DFT results

[r²SCAN] V8CrMn2 (C2/m): vanadium 3d occupation number per atom = 4.0, E_F-referenced center of mass of the occupied V 3d partial DOS = -1.49 eV, chromium 3d occupation number per atom = 5.3, E_F-referenced center of mass of the occupied Cr 3d partial DOS = -1.56 eV, manganese 3d occupation number per atom = 5.8, E_F-referenced center of mass of the occupied Mn 3d partial DOS = -2.35 eV
[r2SCAN+rVV10] La2I5Cl (Pm): lanthanum 5d occupation number per atom = 1.7, lanthanum 4f occupation number per atom = 0.2, VBM-referenced center of mass of the occupied La 4f partial DOS = -1.41 eV, iodine 5p occupation number per atom = 5.3, VBM-referenced center of mass of the occupied I 5p partial DOS = -1.66 eV, chlorine 3p occupation number per atom = 5.4
[r²SCAN] Zr2TaIn (P4/mmm): zirconium 4d occupation number per atom = 3.1, E_F-referenced center of mass of the occupied Zr 4d partial DOS = -1.45 eV, tantalum 5d occupation number per atom = 4.0, E_F-referenced center of mass of the occupied Ta 5d partial DOS = -1.15 eV, indium 5s occupation number per atom = 1.1, E_F-referenced center of mass of the occupied In 5s partial DOS = -5.94 eV
[r²SCAN] tetragonal Zn4Pd15Nb (#123): niobium 4d occupation number per atom = 3.9, E_F-referenced center of mass of the occupied Nb 4d partial DOS = -3.21 eV, palladium 4d occupation number per atom = 9.4, E_F-referenced center of mass of the occupied Pd 4d partial DOS = -2.73 eV, zinc 3d occupation number per atom = 10, E_F-referenced center of mass of the occupied Zn 3d partial DOS = -6.95 eV
[r²SCAN] monoclinic Rh2Mg3La4 (#10): lanthanum 5d occupation number per atom = 2.5, E_F-referenced center of mass of the occupied La 5d partial DOS = -1.70 eV, lanthanum 4f occupation number per atom = 0.2, E_F-referenced center of mass of the occupied La 4f partial DOS = -1.64 eV, rhodium 4d occupation number per atom = 8.4, E_F-referenced center of mass of the occupied Rh 4d partial DOS = -2.49 eV
[r2SCAN+rVV10] monoclinic RhNi5Te12 (#12): nickel 3d occupation number per atom = 8.8, E_F-referenced center of mass of the occupied Ni 3d partial DOS = -2.65 eV, rhodium 4d occupation number per atom = 8.3, E_F-referenced center of mass of the occupied Rh 4d partial DOS = -2.87 eV, tellurium 5s occupation number per atom = 1.9, E_F-referenced center of mass of the occupied Te 5s partial DOS = -11.75 eV
[r²SCAN] orthorhombic NiLiN (#26): nickel 3d occupation number per atom = 8.4, VBM-referenced center of mass of the occupied Ni 3d partial DOS = -2.07 eV, nitrogen 2p occupation number per atom = 4.4, VBM-referenced center of mass of the occupied N 2p partial DOS = -3.29 eV
[r²SCAN] tetragonal RuCoTaSc (#99): scandium 3d occupation number per atom = 1.9, E_F-referenced center of mass of the occupied Sc 3d partial DOS = -2.10 eV, tantalum 5d occupation number per atom = 3.9, E_F-referenced center of mass of the occupied Ta 5d partial DOS = -3.13 eV, cobalt 3d occupation number per atom = 7.8, E_F-referenced center of mass of the occupied Co 3d partial DOS = -2.43 eV
[r2SCAN+rVV10] monoclinic Ag3Y2GeTe6 (#12): tellurium 5s occupation number per atom = 1.8, E_F-referenced center of mass of the occupied Te 5s partial DOS = -10.96 eV, tellurium 5p occupation number per atom = 4.6, E_F-referenced center of mass of the occupied Te 5p partial DOS = -2.41 eV
[r2SCAN+rVV10] SnAs2Te4 (Cmcm): tin 5s occupation number per atom = 1.8, E_F-referenced center of mass of the occupied Sn 5s partial DOS = -6.27 eV, tin 5p occupation number per atom = 2.0, E_F-referenced center of mass of the occupied Sn 5p partial DOS = -3.42 eV, arsenic 4s occupation number per atom = 1.9, E_F-referenced center of mass of the occupied As 4s partial DOS = -10.78 eV
[r²SCAN] triclinic Gd2Ge2O7 (gadolinium pyrogermanate) (#1): germanium 4p occupation number per atom = 1.0, VBM-referenced center of mass of the occupied Ge 4p partial DOS = -3.94 eV, oxygen 2p occupation number per atom = 5.0, VBM-referenced center of mass of the occupied O 2p partial DOS = -2.24 eV
[r2SCAN+rVV10] tetragonal TcRbO2F4 (#113): rubidium 4p occupation number per atom = 6.0, VBM-referenced center of mass of the occupied Rb 4p partial DOS = -6.73 eV, technetium 4d occupation number per atom = 4.0, VBM-referenced center of mass of the occupied Tc 4d partial DOS = -4.47 eV, oxygen 2p occupation number per atom = 4.4, VBM-referenced center of mass of the occupied O 2p partial DOS = -1.97 eV